[r2SCAN+rVV10] a 2-atom Rh cluster on α-cristobalite SiO2(101) with 2.4 OSiMe3 and 2.4 OH per nm², unreacted with the surface (remark: this method missed its lab check; may include a change of the surface itself; an atom lies within the surface; the two forms lie at unlike depths, so it's no preference of shape; rests on an intact structure that is metastable against reacting with the surface): relative energy of the upright or heaped isomer with respect to the flat-lying isomer = 0.99 eV